Calculated properties

We ran r2SCAN on HSE06 geometries on a nearest-neighbor Sc$_{Si}$–Cl$_{C}$ pair in 4H-SiC (4H polytype, charge -1, spin 1/2, on the hexagonal site of C and the quasi-cubic site of Si, about C1 symmetry, nucleus: C with 4 Si at 1.83 to 1.90 Å, 1.83 Å from the atom with the most spin) and found that its Voronoi atomic spin population ρ is 0.029 electrons.